compound  space group  system  theory  remark  result
low-density a-InGaZnO4 model with ρ = 5.53 g·cm⁻³  -  O atom (bonded to 1 In and 2 Zn; 3.10 Å from the defect) at an O vacancy (charge +2; the missing O was bonded to 1 In, 2 Ga and 1 Zn; nearest metals In at 2.4 Å, Ga at 2.5 Å, Zn at 2.5 Å, Ga at 2.7 Å and Ga at 3.3 Å)  r2SCAN  not checked against measurements; a learned potential made the glass; without the cell's charged background, about 0.2 eV higher per unit of positive charge; with the core hole its sign may differ  initial-state ΔBE(O 1s) vs. the O mean in the defect-free film -0.25 eV; defect-induced initial-state shift in the O 1s binding energy of the same atom 0.14 eV
dissociative electron capture by gaseous BHCl2 to give BHCl + Cl⁻  -  -  PBE0-D3(BJ)//ωB97X-D3(BJ)  not checked against measurements  thermodynamic threshold (T = 0 K) 1.65 eV
Si44N62H26 supercell representing amorphous SiN:H with 20 at% H  -  reaction Si-N + H2O → Si-OH + H-N of one molecule with one Si-N bond, adsorbate-free starting structure, one typical 1.76 Å bond, first shell of the target Si: 4 N, of the leaving N: 3 Si at 120° and 122° to the bond  r²SCAN+rVV10  the glass is a bond-switching model  partial charge of the attacked silicon from Bader analysis 3.08 e; AIM charge on the departing nitrogen atom -2.30 e
wurtzite Al0.83Sc0.17N alloyed with Gd at 4.17% of the cation sites  -  stress-free, Al38Sc8Gd2N48 SQS supercell, one configuration  r²SCAN+rVV10  -  average Z*_Born(Al) for directions perpendicular to c 2.59 e; mean c-axis Born effective charge of Al 2.71 e; average Z*_Born(Gd) for directions perpendicular to c 3.13 e; mean c-axis Born effective charge of Gd 3.33 e; average Z*_Born(Sc) for directions perpendicular to c 3.03 e; mean c-axis Born effective charge of Sc 3.23 e
interstitial F in amorphous In-Ga-Zn oxide (In:Ga:Zn = 1:2:1)  -  at a site where it rests at charge -1 as a fluoride ion, with F bonded to In at 2.12 Å, Zn at 2.14 Å, Zn at 2.31 Å, Fermi level at the conduction band minimum, against ½F2  HSE06 (relaxed in HSE06)  a learned potential made the glass; not checked against measurements; one site in one model  defect formation energy, q = -1 -3.28 eV
wurtzite ZnO alloyed with Mg at 58.3% of the cation sites  -  0 GPa, Mg28Zn20O48 quasirandom supercell, single configuration, one polar domain  PBEsol  not checked against measurements  33 component of the piezoelectric stress tensor e 1.54 C/m2; 31 component of the piezoelectric stress tensor e -0.65 C/m2; 15 component of the piezoelectric stress tensor e -0.44 C/m2; effective thin-film piezoelectric coefficient e31,f -1.57 C/m2
oxygen vacancy in 4:1:1 amorphous In-Ga-Zn oxide (In:Ga:Zn cation ratio)  -  174-atom supercell, sample 3  HSE06 (relaxed in HSE06)  a learned potential made the glass; not checked against measurements  Em (long-range, from the deepest site), q = +2 1.04 eV
wurtzite CdSe  -  Cl_Se center  r²SCAN+rVV10  -  Bader charge of the Cl atom in charge state +1 -0.66 e
SiBr3Cl* dissociation to SiBr2Cl* and Br* on C54-phase TiSi2(131) with mixed Si/Ti termination (indexed with a < b < c)  -  -  optB88-vdW//rev-vdW-DF2  the same calculation in rev-vdW-DF2 missed its lab check; it probably has a faster way to split; no saddle, as the path falls straight to the products; a reactant or product has no intact minimum  maximum energy along the proposed reaction path, relative to the gas-phase reactant -1.27 eV
MoSi2  I4/mmm  Pt migration by the vacancy mechanism, on Mo's site, paired with a vacancy of Mo  r2SCAN  not checked against measurements; an upper bound; activation energies built on it missed their lab check  activation energy for migration within the (001) plane 6.22 eV; upper bound on the 3D migration barrier 7.06 eV; energy of the highest solute–vacancy exchange transition state above the lowest-energy solute–vacancy pair 4.68 eV
the gas-phase dissociation TiCl3(SMe)⁺ → TiCl3⁺ + SMe  -  -  ωB97M-V//ωB97X-D3(BJ)  not checked against measurements  dissociation energy D_0 2.37 eV
diamond-cubic Ge  Fd-3m  vacancy of Ge next to interstitial O, at the measured lattice, charge -1, spin 1/2, about Cs symmetry, nucleus: Ge with 4 Ge at 2.45 to 2.49 Å, 7.51 Å from the atom with the most spin  r²SCAN on HSE06 geometries  probably depends on the cell's size; sensitive to the k-mesh; the isotropic part lacks core polarization  ⁷³Ge isotropic HF parameter a -17.0 MHz; b(⁷³Ge) (hyperfine tensor with A∥ = a + 2b) -1.16 MHz